Computed values

crystal & space group & system & method & remark & result \\
\hline
Al₂BaSi₂ & #62 & r2SCAN cell and atomic positions, with c > a > b & LAK & its Fermi surface is small, so slight doping could change this greatly & ballistic-limit conductance per cross-sectional area, current crossing the (001) plane 0.0104 ×10¹⁵ S/m²; ballistic-limit conductance per cross-sectional area, current crossing the (100) plane 0.0162 ×10¹⁵ S/m²; ballistic-limit conductance per cross-sectional area, current crossing the (010) plane 0.0262 ×10¹⁵ S/m²; ballistic-limit conductance per cross-sectional area, current crossing the (110) plane 0.0251 ×10¹⁵ S/m²; ballistic-limit conductance per cross-sectional area, current crossing the (101) plane 0.0144 ×10¹⁵ S/m²; ballistic-limit conductance per cross-sectional area, current crossing the (011) plane 0.0248 ×10¹⁵ S/m² \\
tungsten carbide (WC) & #187 & copper diffusion via vacancies, substituting for C, as a complex with a vacant C site & optB86b-vdW on r2SCAN geometries & the same calculation in r2SCAN missed its lab check & diffusion activation energy at constant vacancy concentration 2.22 eV \\
o-phase Hf₀.₅Zr₀.₅O₂ MIM stack (TiN(111) electrodes, O excess of 5.6 atoms nm⁻²) & - & Ti atom (bonded to 3 N at 2.06 to 2.13 Å, 1 C at 2.08 Å and 2 O at 2.14 to 2.23 Å; bonded to the added C; in the electrode's outer plane that the polarization points towards) at C on O's site (1.4 Å outside the electrode's outer plane that the polarization points towards) in a stack & LAK ΔSCF on r2SCAN geometries & atoms' shifts narrowly missed their lab check; one small model of the interface; the oxide has a head-to-head domain wall & Ti 2p core-level shift (CLS) referenced to the same atom in the defect-free cell -0.06 eV \\
amorphous InGaZnO4 & - & O atom (bonded to 1 In, 1 Ga and 1 Zn; to 1 In, 1 Ga and 2 Zn without the defect; 2.05 Å from the defect) at an O vacancy (charge 0; the missing O was bonded to 2 In, 1 Ga and 1 Zn; nearest metals In at 1.9 Å, Zn at 2.0 Å, Ga at 2.0 Å, In at 2.1 Å and Zn at 3.3 Å) & r²SCAN & not checked against measurements; a learned potential made the glass; with the core hole its sign may differ & initial-state ΔBE(O 1s) vs. the O mean in the defect-free film -0.11 eV; initial-state contribution to the O 1s binding energy shift, referenced to the same atom with no defect present -0.05 eV \\